First-principles data

PtSSe on SnS2 with the S plane at the interface (S-Pt-Se upward), AbC AbC stacking, stacking written from the bottom layer up, anion sites capitalized, lattice mismatch fully accommodated by strain by r2SCAN+rVV10 (remark: not checked against measurements) => valence band maximum relative to the vacuum above (at 0.28 of the way from Γ to K) -5.688 eV, share of the valence band maximum on layer 1 from the bottom 13 %, share of the valence band maximum on layer 2 from the bottom 87 %, conduction band minimum relative to the vacuum above (at M) -4.555 eV, share of the conduction band minimum on layer 1 from the bottom 94 %, share of the conduction band minimum on layer 2 from the bottom 6 %
antiparallel MgBr2/HfSe2 heterobilayer with AbC AcB stacking (MgBr2 on top), stacking written from the bottom layer up, anion sites capitalized, lattice mismatch fully accommodated by strain by LDA (remark: not checked against measurements) => valence band maximum relative to the vacuum above -5.494 eV, conduction band minimum relative to the vacuum above -5.094 eV
a 6-layer stack of BN in Ab Ca Ab Bc Ab Bc stacking, sites lettered from the bottom, anions in capitals by LDA (remark: not checked against measurements) => valence band maximum relative to the vacuum above -5.886 eV, conduction band minimum relative to the vacuum above -1.833 eV
HfSe2/Al2Se3 heterobilayer with polar α-In2Se3-type Al2Se3, 1×1 top layer, 1×1 polar bottom layer strained to fit, its intrinsic dipole pointing to HfSe2 above its fourfold side by optB86b-vdW (remark: not checked against measurements; rough, as the gap is nearly or fully closed) => valence band maximum relative to the vacuum above -5.154 eV, conduction band minimum relative to the vacuum above -5.151 eV
antiparallel bilayer of H-WTe2 on GaS in AbbA BaB stacking, stacking written from the bottom layer up, anion sites capitalized, lattice mismatch fully accommodated by strain by rev-vdW-DF2 with spin-orbit coupling (remark: not checked against measurements) => valence band maximum relative to the vacuum above (at K) -4.690 eV, share of the valence band maximum on layer 1 from the bottom 1 %, share of the valence band maximum on layer 2 from the bottom 99 %, conduction band minimum relative to the vacuum above (at K) -3.973 eV, share of the conduction band minimum on layer 1 from the bottom 2 %, share of the conduction band minimum on layer 2 from the bottom 98 %
two GaSe-type InS layers stacked antiparallel in the AbbA BaaB sequence, registry given bottom first, anions in caps by optB86b-vdW (remark: not checked against measurements) => valence band maximum relative to the vacuum above -6.306 eV, conduction band minimum relative to the vacuum above -4.920 eV
single NbOI2-type layer of NbOClBr placed with Cl at the top and Br at the bottom, initialized with a polar distortion and relaxed by r2SCAN+rVV10 (remark: not checked against measurements) => valence band maximum relative to the vacuum above (at X) -6.349 eV, conduction band minimum relative to the vacuum above (at Y) -5.256 eV
AbC AcB-stacked antiparallel bilayer CaCl2 of CdI2 type, registry given bottom first, anions in caps by rev-vdW-DF2 with spin-orbit coupling (remark: not checked against measurements) => valence band maximum relative to the vacuum above (at 0.19 of the way from Γ to K) -8.190 eV, share of the valence band maximum on layer 1 from the bottom 42 %, share of the valence band maximum on layer 2 from the bottom 58 %, conduction band minimum relative to the vacuum above (at M) -2.753 eV, share of the conduction band minimum on layer 1 from the bottom 76 %, share of the conduction band minimum on layer 2 from the bottom 24 %
parallel bilayer of Sb2Te3 in AbCaB AbCaB stacking, registry given bottom first, anions in caps by r2SCAN+rVV10 (remark: not checked against measurements) => valence band maximum relative to the vacuum above (at 0.08 of the way from Γ to K) -4.893 eV, share of the valence band maximum on layer 1 from the bottom 50 %, share of the valence band maximum on layer 2 from the bottom 50 %, conduction band minimum relative to the vacuum above (at 0.14 of the way from Γ to M) -4.237 eV, share of the conduction band minimum on layer 1 from the bottom 50 %, share of the conduction band minimum on layer 2 from the bottom 50 %
a parallel bilayer of CdCl2 on HfSe2 in AbC AbC stacking, sites lettered from the bottom, anions in capitals, strained to a common lattice by r2SCAN+rVV10 (remark: not checked against measurements) => valence band maximum relative to the vacuum above (at Γ) -5.900 eV, share of the valence band maximum on layer 1 from the bottom 100 %, share of the valence band maximum on layer 2 from the bottom 0.00 %, conduction band minimum relative to the vacuum above (at M) -4.895 eV, share of the conduction band minimum on layer 1 from the bottom 100 %, share of the conduction band minimum on layer 2 from the bottom 0.00 %
bilayer of H-WSeTe (Te-W-Se from the bottom) on H-WSeTe (Se-W-Te from the bottom) in AbA CbC stacking, registry given bottom first, anions in caps by HSE06 on r2SCAN+rVV10 geometries (remark: not checked against measurements) => valence band maximum relative to the vacuum above (at K) -5.666 eV, share of the valence band maximum on layer 1 from the bottom 50 %, share of the valence band maximum on layer 2 from the bottom 50 %, conduction band minimum relative to the vacuum above (at 0.58 of the way from Γ to K) -3.877 eV, share of the conduction band minimum on layer 1 from the bottom 50 %, share of the conduction band minimum on layer 2 from the bottom 50 %
parallel bilayer GeI2 with AbC BcA stacking, registry given bottom first, anions in caps by rev-vdW-DF2 with spin-orbit coupling (remark: not checked against measurements) => valence band maximum relative to the vacuum above (at 0.23 of the way from Γ to M) -5.865 eV, share of the valence band maximum on layer 1 from the bottom 50 %, share of the valence band maximum on layer 2 from the bottom 50 %, conduction band minimum relative to the vacuum above (at Γ) -3.961 eV, share of the conduction band minimum on layer 1 from the bottom 50 %, share of the conduction band minimum on layer 2 from the bottom 50 %
4-layer stack of MoSi2N4 in AbBcBbA BcCaCcB CaAbAaC BcCaCcB stacking, registry given bottom first, anions in caps by r2SCAN+rVV10 (remark: not checked against measurements) => valence band maximum relative to the vacuum above (at Γ) -5.323 eV, share of the valence band maximum on layer 1 from the bottom 89 %, share of the valence band maximum on layer 2 from the bottom 11 %, share of the valence band maximum on layer 3 from the bottom 0.00 %, share of the valence band maximum on layer 4 from the bottom 0.00 %, conduction band minimum relative to the vacuum above (at K) -3.692 eV
a bilayer of α-In2Se3-type Ga2Te3 (fourfold side up) on α-In2Se3-type Ga2Te3 (fourfold side down) in AbBcA CaBbC stacking, sites lettered from the bottom, anions in capitals by HSE06 on r2SCAN+rVV10 geometries (remark: not checked against measurements; a layer's own planes slip at some shifts, so it may keep its form only by symmetry) => valence band maximum relative to the vacuum above (at 0.30 of the way from Γ to M) -4.611 eV, share of the valence band maximum on layer 1 from the bottom 50 %, share of the valence band maximum on layer 2 from the bottom 50 %, conduction band minimum relative to the vacuum above (at M) -4.123 eV, share of the conduction band minimum on layer 1 from the bottom 50 %, share of the conduction band minimum on layer 2 from the bottom 50 %
bilayer of GaSe-type GaInSe2 (Se-Ga-In-Se from the bottom) on GaSe-type GaInSe2 (Se-In-Ga-Se from the bottom) in AbbA BaaB stacking, registry given bottom first, anions in caps by optB86b-vdW (remark: not checked against measurements) => valence band maximum relative to the vacuum above -5.878 eV, conduction band minimum relative to the vacuum above -4.819 eV
two-dimensional SnTe monolayer with the SnS-type lattice, with +2% strain applied along zigzag at constant armchair lattice parameter, initialized polar and then relaxed by r2SCAN+rVV10 (remark: not checked against measurements) => valence band maximum relative to the vacuum above (at 0.80 of the way from Γ to X) -4.418 eV, conduction band minimum relative to the vacuum above (at 0.80 of the way from Γ to X) -3.420 eV